Calculated properties

compound & theory & remark & result \\
\hline
interface of β-In0.25Ga1.75O3 with β-Ga2O3 grown on β-In0.25Ga1.75O3(010) & a dielectric-dependent hybrid + SOC & this method failed a lab check: barrier for holes & valence band discontinuity ΔEv (positive if higher in β-In0.25Ga1.75O3) -0.0713 eV \\
2L-LuSe3 & r²SCAN+rVV10 & this method failed a lab check: work of separation & interfacial work of separation 0.385 J/m^2 \\
Be on ZnS(110) & DFT (r2SCAN) & - & interface energy 1.43 J/m^2 \\
Fm-3m CeO2(110) on Pnma CaTiO3(001) & r²SCAN+rVV10 & - & separation work 1.22 J/m^2; minimum distance across the interface d_min 2.33 Å; potential step due to the interface dipole -0.230 eV \\